compound; system; theory; remark; result
a-InGaZnO (In:Ga:Zn = 3:2:1); "Ga atom (bonded to 4 O; to 5 O without the defect; 2.30 Å from the defect) at an O vacancy (charge +2; the missing O was bonded to 1 In and 2 Ga; nearest metals In at 2.3 Å, Ga at 2.3 Å, Ga at 2.4 Å, In at 2.9 Å and In at 3.4 Å)"; HSE06 on r2SCAN geometries; "such values missed their lab check; a learned potential made the glass; includes a lasting rearrangement of the glass"; gallium-71 quadrupolar coupling C_Q 30.6 MHz
amorphous In-Ga oxide (In:Ga = 1:5); Ga atom (bonded to 6 O at 1.88 to 2.24 Å), defect-free, quenched sample 8; r2SCAN; "such values missed their lab check; a learned potential made the glass"; "gallium-71 quadrupolar coupling C_Q -22.8 MHz; EFG asymmetry parameter η 0.33"
a-InGaZnO (In:Ga:Zn = 1:4:1); "Ga atom (bonded to 5 O; 2.61 Å from the defect) at interstitial H (charge -1; as H on metal; nearest metals Ga at 1.5 Å, Ga at 2.6 Å, Ga at 2.6 Å, In at 2.9 Å and Zn at 3.2 Å)"; LAK on r2SCAN geometries; "such values missed their lab check; a learned potential made the glass; usually not the lowest form at this charge; includes a lasting rearrangement of the glass"; gallium-71 quadrupolar coupling C_Q 20.5 MHz
gallium zinc oxide (amorphous, 5 Ga per 1 Zn); "Ga atom (bonded to 5 O; to 6 O without the defect; 2.43 Å from the defect) at an O vacancy with two H 2.7 and 4.2 Å away (charge +2; as one H on metal and a hydroxyl; the missing O was bonded to 3 Ga; the metals nearest to the vacant site are Ga at 2.0 Å, Ga at 2.1 Å, Ga at 2.4 Å, Ga at 2.8 Å and Ga at 3.4 Å)"; LAK on r2SCAN geometries; "such values missed their lab check; a learned potential made the glass"; gallium-71 quadrupolar coupling C_Q 9.8 MHz
a-InGaZnO (In:Ga:Zn = 1:2:1); "Ga atom (bonded to 4 O; 2.68 Å from the defect) at interstitial H (charge -1; as a hydroxyl; nearest metals In at 2.6 Å, In at 2.6 Å, Ga at 2.7 Å, Ga at 2.8 Å and Ga at 3.0 Å)"; r2SCAN; "such values missed their lab check; a learned potential made the glass; metals trap two of the electrons, and in HSE06 such forms are almost never as stable as charge +1; includes a lasting rearrangement of the glass"; "gallium-71 quadrupolar coupling C_Q 22.1 MHz; EFG asymmetry parameter η 0.81"
Ga₂O₃ (amorphous); "Ga atom (bonded to 4 O; 2.40 Å from the defect) at interstitial H (charge -1; as a hydroxyl; nearest metals Ga at 2.4 Å, Ga at 2.4 Å, Ga at 2.9 Å, Ga at 3.3 Å and Ga at 3.4 Å)"; HSE06 on r2SCAN geometries; "such values missed their lab check; a learned potential made the glass; metals trap two of the electrons; includes a lasting rearrangement of the glass"; gallium-71 quadrupolar coupling C_Q 21.9 MHz
amorphous In-Ga oxide (In:Ga = 1:1); "Ga atom (bonded to 5 O; 3.81 Å from the defect) at an O vacancy (charge 0; the missing O was bonded to 3 Ga; nearest metals Ga at 1.4 Å, Ga at 1.9 Å, Ga at 2.3 Å, In at 3.4 Å and Ga at 3.7 Å)"; HSE06 on r2SCAN geometries; "such values missed their lab check; a learned potential made the glass"; gallium-71 quadrupolar coupling C_Q 9.4 MHz
gallium zinc oxide (amorphous, 1 Ga per 1 Zn); Ga atom (bonded to 4 O at 1.81 to 1.85 Å), quenched structure 7, no defects; r2SCAN; "such values missed their lab check; a learned potential made the glass"; "gallium-71 quadrupolar coupling C_Q -11.7 MHz; EFG asymmetry parameter η 0.77"